Calculated properties

We ran PBEsol on rescaled r2SCAN geometries on a pair of substitutional tungsten (replacing copper) and interstitial hydrogen atoms in copper (Cu) in Fm-3m (periodic simulation cell of 108 sites) (remark: not checked against measurements; only an order of magnitude, with no vibrational entropy) and found that its base-10 logarithm of the mass-action constant for pair formation at 100 °C (dilute solution, concentrations per host atom) is 2.5 and its base-10 logarithm of the mass-action constant for pair formation at 400 °C (dilute solution, concentrations per host atom) is 2.0. We ran r²SCAN on a pair of substitutional molybdenum (replacing aluminum) and interstitial hydrogen atoms in aluminium (Al) in Fm-3m (periodic simulation cell of 108 sites) (remark: not checked against measurements; only an order of magnitude, with no vibrational entropy) and found that its base-10 logarithm of the mass-action constant for pair formation at 100 °C (dilute solution, concentrations per host atom) is 3.5 and its base-10 logarithm of the mass-action constant for pair formation at 400 °C (dilute solution, concentrations per host atom) is 2.3.